Simulation summary

H/Ru(0001) (1 ML, fcc hollow), C atom (in C9H24NO3Si, which has no bond to the surface; bonded to 2 H, C and Si) of reacted (3-aminopropyl)triethoxysilane (turned into C9H24NO3Si (with H from the slab, with no bond to the surface)), areal coverage of 0.63 per square nanometer / PBEsol ΔSCF on r2SCAN+rVV10 geometries (remark: not checked against measurements; other products may be lower; the hole is probably overscreened in this small cell) / core-level C 1s binding-energy shift (relative to C bonded to 2 H, C and Si in gaseous APTES, after adding the adsorbate-free surface's work function): 0.48 eV
conversion of [Hf(OH)4(H2O)2] to [Hf(NH2O)(OH)3(H2O)2] in water with uptake of NH2OH and release of H2O, ligand, in any protonation state: hydroxylamine / ωB97M-V/SMD//B3LYP-D4 with 12 explicit outer waters plus a DLPNO-CCSD(T) correction found without them (remark: not checked against measurements, and ωB97M-V/SMD's mean absolute error on binding constants is 1.8 log units) / decadic logarithm of Keq at 25 °C: 6.2